DFT results

formula, symmetry, system, functional, electron band mass [m_e]
SrCF, C2/m, -, DFT-LDA, 0.84
AlN, R3m, -, GGA-PBEsol, 0.46
NaKPH, P3m1, +1.5% uniaxial strain along [11-20], r²SCAN, 0.31
Ag2KPCl6, R3, "+3% biaxial strain in the (0001) plane, other dimensions held", GGA-PBEsol, 1.39